Simulation summary

Formula & Symmetry & System & Theory & Remark & Surface energy σ [J/m²] \\
\hline
hexagonal WOs₃ (101̄0) surface & P6₃/mmc, hexagonal & - & r²SCAN & - & 3.16 \\
NaNbO3 & Pmc21 & (210) surface & r2SCAN+rVV10 & - & 1.15 \\
Mo3N2 & R-3m & (10-11) surface & r²SCAN & - & 2.65 \\
orthorhombic SrMgCu₁₀ (120) surface & Pmmm, orthorhombic & - & r²SCAN & - & 1.28 \\
tetragonal CuMg₂GaS₄ (101) surface & I4̄2m, tetragonal & - & r2SCAN+rVV10 & - & 0.80 \\
GeSb2Se4 & R3m & (0001) surface & r2SCAN+rVV10 & - & 0.18 \\
orthorhombic Ti₅Si₄ (301) surface & Pnma, orthorhombic & - & r²SCAN & - & 2.17 \\
monoclinic Ca₂Pt₆Ge (001) surface & C2/m, monoclinic & - & r²SCAN & - & 0.96 \\
triclinic Fe₁₁O₁₂ (010) surface & P1̄, triclinic & - & r2SCAN+U+rVV10 & - & 1.04 \\
Y2MgGe2 & P4/mbm & (100) surface & GGA-PBEsol & - & 1.34 \\
Sc2SbSe & Pmmn & (012) surface & r2SCAN+rVV10 & - & 1.08 \\
orthorhombic Sc₂Mg₅In (104) surface & Amm2, orthorhombic & - & r²SCAN & - & 1.00 \\
monoclinic Sr₂P₂S₆ (011) surface & P2₁/c, monoclinic & - & r²SCAN & - & 0.28 \\
V5Si3 & I4/mcm & (211) surface & GGA-PBEsol & - & 2.78 \\
Pb2Lu2O7 & Fd-3m & (111) surface & r²SCAN & may be polar & 0.94 \\
orthorhombic Zr₃OsO (010) surface & Cmcm, orthorhombic & - & r²SCAN & - & 1.46 \\
monoclinic Sc₃InS₆ (010) surface & C2/c, monoclinic & - & r²SCAN & - & 0.29 \\
rhombohedral Fe₃Rh₄Si (112̄0) surface & R3̄m, rhombohedral & - & r²SCAN & - & 1.94 \\
orthorhombic Tl₂Cu₂GeTe₄ (110) surface & Ibam, orthorhombic & - & r²SCAN & - & 0.17 \\
tetragonal Mn₄Co₅Ga (100) surface & P4/mmm, tetragonal & - & r²SCAN & - & 2.19 \\
tetragonal Sn₃Ge (102) surface & P4̄m2, tetragonal & - & r2SCAN+rVV10 & - & 0.84 \\
orthorhombic AgHg₂GaS₄ (120) surface & Pmn2₁, orthorhombic & - & r2SCAN+rVV10 & - & 0.33 \\
Ta2S & P4/nmm & (001) surface & r2SCAN+rVV10 & - & 0.36 \\
Zr4MnCu & I422 & (110) surface & r²SCAN & - & 1.80 \\
monoclinic Hg₂ZnS₃ (331̄) surface & Cc, monoclinic & - & r2SCAN+rVV10 & - & 0.46 \\
tetragonal La₄Mg (110) surface & I4/mmm, tetragonal & - & r²SCAN & - & 0.82 \\
tetragonal Cs₂V₅O₁₃ (114) surface & I4mm, tetragonal & - & r2SCAN+U & perhaps lowered by a distortion & 0.36 \\
MnCuAl2 & P4/mmm & (103) surface & r²SCAN & - & 1.53 \\
rhombohedral Sr₂PtAl (0001) surface & R3m, rhombohedral & - & r2SCAN+rVV10 & - & 0.35 \\
monoclinic VSe₂I₂ (110) surface & C2/m, monoclinic & - & r2SCAN+rVV10 & - & 0.22 \\
cubic BiGa₁₅N₁₆ (100) surface & Im3̄m, cubic & - & r²SCAN & - & 0.82 \\
trigonal Mo₂AlGe₃ (21̄1̄1) surface & P3₂12, trigonal & - & r²SCAN & - & 1.94 \\